compound; symmetry; system; theory; remark; result
aluminum nitride; P6₃mc, No. 186; wurtzite phase, tensile loading in the [0001] direction under 8 GPa constant confining pressure, remaining stresses relaxed, stress and strain measured from the hydrostatically compressed state; r²SCAN; -; "transverse strain (perpendicular to the load and to [2-1-10], at 1% tensile strain) -0.2 %; transverse strain (perpendicular to the load and to [2-1-10], at 2.5% tensile strain) -0.5 %; transverse strain (perpendicular to the load and to [2-1-10], at 5% tensile strain) -0.9 %; transverse strain (perpendicular to the load and to [2-1-10], at 7.5% tensile strain) -1.2 %; transverse strain (perpendicular to the load and to [2-1-10], at 10% tensile strain) -1.5 %; transverse strain (perpendicular to the load and to [2-1-10], at 12.5% tensile strain) -1.6 %"
amorphous SiO₂ surface with 4.1 OH nm⁻²; -; "etch step (*O)SiF3 + HCl(g) → *OH + SiClF3(g) (HCl breaking the last Si-O back bond; once the site has reacted with 2 HF), 1.45 nm² cell, Si site starting with 1.57, 1.57 and 1.57 Å bonds to F and one 1.59 Å bond to O"; ωB97M-V//r²SCAN+rVV10; "not checked against measurements; one patch of a glass that a learned potential made; one site of one small amorphous model; the surface is metastable, as it has a lower form"; "adsorption energy before reaction (negative if bound) -0.49 eV; reaction energy (from the separated reactants to the separated products) 0.69 eV; reaction energy (from the separated reactants to the separated products, at the best site found) 0.44 eV; reaction energy (from the separated reactants to the adsorbed products, before desorption) 0.33 eV"
isolated neutral P–Bi atom pair; -; lowest electronic state found, classical scattering, repulsive part of the potential, Bi projectile on a stationary P target, lab-frame energy; scalar-relativistic r²SCAN; not checked against measurements; "nuclear stopping cross section (at 775 eV) 787 eV Å²; nuclear stopping cross section (at 2324 eV) 1440 eV Å²; nuclear stopping cross section (at 7747 eV) 2550 eV Å²; nuclear stopping cross section (at 23241 eV) 3840 eV Å²"
Ga-substituted perovskite CaTiO₃ (1 Ga_Ti + 1 H_i per 8 f.u.); -; most stable configuration found, fully relaxed, P1 symmetry, pseudocubic a ≤ b ≤ c, clamped single-domain values at 0 K; LDA; "the same calculation in r2SCAN+rVV10 missed its lab check; the cell is polar, so this may be a frozen ferroelectric's response; r2SCAN+rVV10 overestimates undoped CaTiO3's permittivity"; "permittivity between fields of ±1 MV/cm (along c) 117; polarization induced by 1 MV/cm (along c, in the stiffer sense) 9.01 μC/cm²; energy density stored at 1 MV/cm (along c, in the stiffer sense) 4.06 J/cm³; polarization induced by 1 MV/cm (along c, in the softer sense) 11.56 μC/cm²; energy density stored at 1 MV/cm (along c, in the softer sense) 5.42 J/cm³"
hydrogen interstitial (H_i) in amorphous Ga₂O₃; -; model 4 (180 atoms/cell); r²SCAN; "a learned potential made the glass; the activation energy is too high, to judge by measurements"; long-range migration barrier from the deepest site (charge +1) 1.22 eV
amorphous In-Ga-Zn-O (In:Ga:Zn = 1:1:4); -; "Zn atom (bonded to 4 O; 3.05 Å from the defect) at an O vacancy holding one H (charge +1; as H on metal; the missing O was bonded to 1 In and 2 Zn; nearest metals Zn at 1.8 Å, In at 2.0 Å, Zn at 3.0 Å, Zn at 3.1 Å and Ga at 3.1 Å)"; HSE06 on r²SCAN geometries; "such values missed their lab check; a learned potential made the glass"; quadrupole coupling C_Q of ⁶⁷Zn 29.8 MHz
surface dissociation step Ti(CH₃)Cl* + * → Ti(CH₃)* + Cl* on N/Ti-terminated TiN(100); -; -; harmonic transition-state theory on optB88-vdW//rev-vdW-DF2; the same calculation in rev-vdW-DF2 missed its lab check on barriers; "log10 of the forward rate constant in s⁻¹ (200 °C) -3.5; log10 of the forward rate constant in s⁻¹ (300 °C) -0.7; log10 of the forward rate constant in s⁻¹ (400 °C) 1.3; log10 of the backward rate constant in s⁻¹ (300 °C, per site at unit coverages) 12.3"
rutile cell of 8 TiO₂ formula units in which silicon replaces 1 of the titanium atoms; -; commensurately strained (110) film on MoO₂, single Cm domain at 0 K, indexed on the ideal rutile cell with a ≤ b, fixed-strain boundary conditions; LDA; "the same calculation in r2SCAN+rVV10 missed its lab check; for one orientation of the dopants; the cell is polar, so this may be a frozen ferroelectric's response; undoped rutile TiO2 comes out much too soft"; "mean static permittivity 56.3; static permittivity normal to the film 61.0; static permittivity along a 49.7; static permittivity along b 49.7; static permittivity along c 69.5"
BaPb; Cmcm; r2SCAN structure, axes c < a < b; r²SCAN + Boltzmann transport with a constant mean free path; "this method missed its lab check; a component's sign depends on the scattering that is assumed; so anisotropic that a polycrystal's value can lie far from the mean"; "ordinary weak-field Hall coefficient at 295 K (negative if electron-like) (field along a) -43.9 ×10⁻¹⁰ m³/C; ordinary weak-field Hall coefficient at 295 K (negative if electron-like) (field along b) 9.47 ×10⁻¹⁰ m³/C; ordinary weak-field Hall coefficient at 295 K (negative if electron-like) (field along c) -37.9 ×10⁻¹⁰ m³/C; ordinary weak-field Hall coefficient at 295 K (negative if electron-like) (averaged over directions) -24.1 ×10⁻¹⁰ m³/C"
LuCoGe2; Cmcm; r2SCAN structure, axes a < c < b; PBEsol + Boltzmann transport with a constant mean free path; "the same calculation in r2SCAN missed its lab check; so anisotropic that a polycrystal's value can lie far from the mean"; "ordinary weak-field Hall coefficient at 295 K (negative if electron-like) (field along a) 2.48 ×10⁻¹⁰ m³/C; ordinary weak-field Hall coefficient at 295 K (negative if electron-like) (field along b) -0.145 ×10⁻¹⁰ m³/C; ordinary weak-field Hall coefficient at 295 K (negative if electron-like) (field along c) 2.59 ×10⁻¹⁰ m³/C; ordinary weak-field Hall coefficient at 295 K (negative if electron-like) (averaged over directions) 1.64 ×10⁻¹⁰ m³/C"
alpha-quartz GeO2; P3121; interstitial Mo; r²SCAN; -; "distance from the Mo atom to its nearest neighbour, O (charge 0) 1.94 Å; distance from the Mo atom to its nearest neighbour, O (charge -1) 1.89 Å; distance from the Mo atom to its nearest neighbour, O (charge -2) 1.96 Å"
Si-terminated PtSi(011) surface with one Si atom at 3.1 Å depth replaced by Al; -; unit cell with b < a < c; BEEF-vdW on rescaled rev-vdW-DF2 geometries; the same calculation in rev-vdW-DF2 missed its lab check on pure metals; "substitution energy (Al taken from solid Al, Si returned to solid Si) -0.90 eV; segregation energy (from the like site 5.1 Å deep, negative if this site is favored) -0.07 eV"
CH₂CCHCCH* on Al/Ir-terminated IrAl(110); -; -; detailed balance with unit sticking on RPBE//rev-vdW-DF2; the same calculation in rev-vdW-DF2 missed its lab check on binding energies; "log10 of the desorption rate constant in s⁻¹ (200 °C) -2.6; log10 of the desorption rate constant in s⁻¹ (300 °C) 1.4; log10 of the desorption rate constant in s⁻¹ (400 °C) 4.2"
the reaction Rh(CH2CHCHCH2)(Cp)* + O* → Rh(cyclo[CCHCHCHCH])(CH2CHCHCH2)* + OH* on Rh(211); -; -; rev-vdW-DF2; this method puts whole depositions too far uphill; reaction energy (each species adsorbed separately) -1.10 eV
gas-phase dissociative ionization e⁻ + SiMe3Et → SiMe3⁺ + C2H5 + 2 e⁻; -; -; B2GP-PLYP-D3(BJ)//ωB97X-D3(BJ); not checked against measurements; thermochemical threshold energy at 0 K 9.84 eV
the gas-phase silylation GaF3 + SiH2Cl2 → Ga(SiHCl2)F2 + HF; -; -; PBE0-D3(BJ)//ωB97X-D3(BJ); not checked against measurements; activation enthalpy at 298 K (from separated reactants, singlet path) 114.4 kJ/mol